Simulation summary

At the scalar-relativistic PBE0 level, an isolated Si⁰–Kr⁰ atom pair (lowest state found, E(AB) − E(A) − E(B)) (remark: not checked against measurements) shows a pair potential V(r) at r = 1.1 Å of 73.15 eV, a pair potential V(r) at r = 1.2 Å of 50.09 eV, a pair potential V(r) at r = 1.3 Å of 34.01 eV, a pair potential V(r) at r = 1.4 Å of 22.97 eV, a pair potential V(r) at r = 1.5 Å of 15.48 eV and a pair potential V(r) at r = 1.6 Å of 10.43 eV.
At the scalar-relativistic LDA level, an isolated Se⁰–Au⁰ atom pair (lowest state found, E(AB) − E(A) − E(B)) (remark: not checked against measurements) shows a pair potential V(r) at r = 0.8 Å of 569.2 eV, a pair potential V(r) at r = 0.9 Å of 349.1 eV, a pair potential V(r) at r = 1 Å of 215.5 eV, a pair potential V(r) at r = 1.1 Å of 132.4 eV, a pair potential V(r) at r = 1.2 Å of 81.48 eV and a pair potential V(r) at r = 1.3 Å of 49.82 eV.
At the scalar-relativistic r²SCAN level, an isolated Se⁰–Kr⁰ atom pair (lowest state found, E(AB) − E(A) − E(B)) (remark: not checked against measurements) shows a pair potential V(r) at r = 0.7 Å of 617.4 eV, a pair potential V(r) at r = 0.8 Å of 371.6 eV, a pair potential V(r) at r = 0.9 Å of 237.4 eV, a pair potential V(r) at r = 1 Å of 157.1 eV, a pair potential V(r) at r = 1.1 Å of 105.5 eV and a pair potential V(r) at r = 1.2 Å of 70.90 eV.
At the scalar-relativistic ωB97M-V level, an isolated pair of neutral Se and Ba atoms (lowest electronic state found, relative to the separate atoms) (remark: not checked against measurements) shows a pair potential V(r) at r = 0.3 Å of 10987.7 eV, a pair potential V(r) at r = 0.35 Å of 7479.8 eV, a pair potential V(r) at r = 0.4 Å of 5152.1 eV, a pair potential V(r) at r = 0.45 Å of 3639.7 eV, a pair potential V(r) at r = 0.5 Å of 2665.1 eV and a pair potential V(r) at r = 0.6 Å of 1533.1 eV.
According to scalar-relativistic CCSD(T), an isolated pair of neutral Na atoms (lowest electronic state found, relative to the separate atoms) (remark: not checked against measurements) has a pair potential V(r) at r = 2.4 Å of -0.365 eV and a pair potential V(r) at r = 2.6 Å of -0.572 eV.
According to scalar-relativistic MP2, an isolated Re⁰–Au⁰ atom pair (lowest state found, E(AB) − E(A) − E(B)) (remark: not checked against measurements; lacks spin-orbit coupling, which matters here) has a pair potential V(r) at r = 1.1 Å of 199.3 eV, a pair potential V(r) at r = 1.2 Å of 125.3 eV, a pair potential V(r) at r = 1.3 Å of 79.38 eV, a pair potential V(r) at r = 1.4 Å of 50.49 eV, a pair potential V(r) at r = 1.5 Å of 32.23 eV and a pair potential V(r) at r = 1.6 Å of 20.64 eV.
At the scalar-relativistic CCSD(T) level, an isolated Rb⁰–Pb⁰ atom pair (lowest state found, E(AB) − E(A) − E(B)) (remark: not checked against measurements) shows a pair potential V(r) at r = 1 Å of 280.6 eV.
At the scalar-relativistic LDA level, an isolated Co⁰–Lu⁰ atom pair (lowest state found, E(AB) − E(A) − E(B)) (remark: not checked against measurements) shows a pair potential V(r) at r = 0.3 Å of 10454.7 eV, a pair potential V(r) at r = 0.35 Å of 6916.9 eV, a pair potential V(r) at r = 0.4 Å of 4655.9 eV, a pair potential V(r) at r = 0.45 Å of 3219.6 eV, a pair potential V(r) at r = 0.5 Å of 2289.8 eV and a pair potential V(r) at r = 0.6 Å of 1221.8 eV.
At the scalar-relativistic Hartree-Fock level, an isolated pair of neutral Kr and La atoms (lowest electronic state found, relative to the separate atoms) (remark: not checked against measurements) shows a pair potential V(r) at r = 1.4 Å of 67.58 eV, a pair potential V(r) at r = 1.5 Å of 48.67 eV, a pair potential V(r) at r = 1.6 Å of 35.41 eV, a pair potential V(r) at r = 1.8 Å of 18.96 eV, a pair potential V(r) at r = 2 Å of 10.26 eV and a pair potential V(r) at r = 2.2 Å of 5.585 eV.
According to scalar-relativistic PBE0, an isolated Kr⁰–Pb⁰ atom pair (lowest state found, E(AB) − E(A) − E(B)) (remark: not checked against measurements) has a pair potential V(r) at r = 0.35 Å of 10072.2 eV, a pair potential V(r) at r = 0.4 Å of 6962.4 eV, a pair potential V(r) at r = 0.45 Å of 4904.7 eV, a pair potential V(r) at r = 0.5 Å of 3498.1 eV, a pair potential V(r) at r = 0.6 Å of 1904.2 eV and a pair potential V(r) at r = 0.7 Å of 1120.1 eV.
According to scalar-relativistic LDA, an isolated Y⁰–Pt⁰ atom pair (lowest state found, E(AB) − E(A) − E(B)) (remark: not checked against measurements; lacks spin-orbit coupling, which matters here) has a pair potential V(r) at r = 1.8 Å of -2.496 eV and a pair potential V(r) at r = 2 Å of -5.962 eV.
According to scalar-relativistic ωB97M-V, an isolated pair of neutral Ge and Lu atoms (lowest electronic state found, relative to the separate atoms) (remark: not checked against measurements) has a pair potential V(r) at r = 0.35 Å of 7956.5 eV, a pair potential V(r) at r = 0.4 Å of 5362.8 eV, a pair potential V(r) at r = 0.45 Å of 3750.7 eV, a pair potential V(r) at r = 0.5 Å of 2694.4 eV, a pair potential V(r) at r = 0.6 Å of 1444.7 eV and a pair potential V(r) at r = 0.7 Å of 790.7 eV.